Simulation summary

Within DFT-r2SCAN, NaCuHgSnSe$_{4}$ (I$\bar{4}$) (+2.4% biaxial strain in (110), no Poisson relaxation) is found to have an elastic strain energy of 9.616 meV/atom and an average of the two in-plane principal stresses (tension taken as positive) of 2.216 GPa. GaAl2P2As (I-4m2) (+1.5% uniaxial strain along [110]) was studied in rSCAN, where its elastic strain energy equals 1.366 meV/atom and its uniaxial stress (+ tensile, − compressive) equals 1.432 GPa. NaH$_{3}$N$_{3}$C$_{3}$O$_{3}$Cl (R3m) (biaxial ε$_{∥}$ = -0.75%, (0001) plane) was studied in DFT-r2SCAN, where its elastic strain energy equals 0.306 meV/atom and its average of the two in-plane principal stresses (tension taken as positive) equals -0.480 GPa. Within r²SCAN+SOC, the cadmium mercury zinc selenide CdHg$_{2}$Zn$_{2}$Se$_{5}$ (I$\bar{4}$m2) (biaxial ε$_{∥}$ = -1%, (001) plane) is found to have an elastic strain energy of 0.892 meV/atom and an average of the two in-plane principal stresses (tension taken as positive) of -0.546 GPa. Within DFT-r2SCAN, the barium magnesium fluoride Ba$_{2}$MgF$_{6}$ (I4/mmm) (+1.5% biaxial strain in (001), no Poisson relaxation) is found to have an elastic strain energy of 3.360 meV/atom and an average of the two in-plane principal stresses (tension taken as positive) of 2.324 GPa. Within DFT-r2SCAN, the zinc molybdenum oxide ZnMoO$_{4}$ (P2$_{1}$/c) (biaxial ε$_{∥}$ = -0.5%, (001) plane) is found to have an elastic strain energy of 0.050 meV/atom and an average of the two in-plane principal stresses (tension taken as positive) of -0.060 GPa. the cobalt palladium copper nitride CoPdCu$_{2}$N (P4/mmm) (biaxial ε$_{∥}$ = -4.5%, (001) plane) was studied in AM05 (remark: doubtful), where its elastic strain energy equals 52.81 meV/atom. PdSe2F (C2221) (+2% uniaxial strain along [100]) was studied in MACE-MPA-0 (machine-learned potential), where its elastic strain energy equals 0.581 meV/atom and its uniaxial stress (+ tensile, − compressive) equals 0.455 GPa.